compound & space group & system & observed & method & remark & result \\
\hline
Ti5Fe4Rh & P4/mmm & - & - & PBEsol & without LO-TO splitting & highest optical phonon frequency at Γ 371 1/cm \\
Ga2Al2NSb3 & C2 & - & - & MACE-MPA-0 (machine-learned potential) & without LO-TO splitting & highest optical phonon frequency at Γ 515 1/cm \\
BaCaRuBO6 & F-43m & - & - & r2SCAN+SOC & not the ground state & max. atomic spin moment ms 1.811 μB; maximum on-site orbital magnetic moment (absolute value) 0.028 μB \\
MoSiC2 & P-4m2 & pressure: 7.5 GPa & - & r2SCAN & - & volume per atom 11.4 Å3/atom \\
YAg7O12 & Im-3 & - & - & r2SCAN & - & volume per atom 11.9 Å3/atom \\
Al7PAs2Sb4 & R3m & - & - & GW (G₀W₀@r2SCAN) & - & calculated Eg 1.34 eV \\
MnO & Cm & - & MnO (Fm-3m): ordered moment 5 μB (for Mn, neutron diffraction) & SCAN & - & max. atomic spin moment ms 4.342 μB \\
Cd3SnS3Te & Amm2 & - & - & OFR2 & - & reflectivity at 589 nm 35.11 %; index of refraction n for 589 nm light 3.258; extinction coefficient at 589 nm 1.397; index of refraction n for 193 nm light 1.364; extinction coefficient at 193 nm 1.637 \\